Simulation summary

- gas-phase dissociative ionization e⁻ + BMe3(PH3) → BMe3⁺ + PH3 + 2 e⁻: B2GP-PLYP-D3(BJ)//ωB97X-D3(BJ) (remark: not checked against measurements) thermochemical threshold at 0 K 9.86 eV
- substitutional As on Si sites at the (114)[1-10] symmetric tilt grain boundary of C11b-MoSi2, one solute atom per 0.81 nm²: r2SCAN (remark: not checked against measurements; the host has moments that may be an artifact; the fracture surfaces are metastable) change in ideal work of separation per segregant atom, Rice-Wang thermodynamic model, segregant remaining at its as-fractured site (negative if embrittling) -0.50 eV, segregation-induced change in ideal work of fracture per unit area, solute staying at its as-cleaved site -0.10 J/m^2, E_seg^FS (substitutional in bulk MoSi2 → as-cleaved surface site, negative = bound) -1.08 eV
- single gas-phase pair of neutral Mn and In atoms, lowest electronic state found, relative to the separate atoms: scalar-relativistic Hartree-Fock (remark: not checked against measurements) interatomic potential at 0.3 Å 7884.5 eV, interatomic potential at 0.35 Å 5309.4 eV, interatomic potential at 0.4 Å 3708.7 eV, interatomic potential at 0.45 Å 2680.3 eV, interatomic potential at 0.5 Å 1979.4 eV, interatomic potential at 0.6 Å 1063.8 eV
- porous organosilicate glass (SiCOH) with two methyl groups to three Si (modelled as Si27C18O45H54), reaction Si-CH3 + HCl → Si-Cl + CH4 of one molecule with one Si-CH3 bond, lowest found in a search over such bonds: r2SCAN+rVV10 (remark: barely checked against measurements; the glass is a bond-switching model; probably about 0.2 eV too low, to judge by coupled cluster on molecules) saddle-point energy (isolated molecule + pristine glass taken as zero) 1.42 eV